Mg2ZnAs2 (space group P3m1) by HSE -> magnetic moment 0.00 Bohr magnetons per atom
ZrTe (space group P-6m2) by G0W0 from r2SCAN -> G0W0 band narrowing at the Fermi level (r2SCAN starting point) -2 %, occupied band width W_occ (G0W0 starting from r²SCAN) 7.24 eV, G_0W_0(r²SCAN) QP spectral weight Z at the Fermi energy 0.713
delafossite CuFeO2 by Meep, on r2SCAN+U with the gap of HSE06 -> wire-grid polarizer extinction ratio at 193 nm 20.7 dB, TM transmittance of the wire-grid polarizer at 193 nm 27 %
NaAsF6 (space group R-3) by r2SCAN+rVV10 -> atomic volume 12.7 Å^3/atom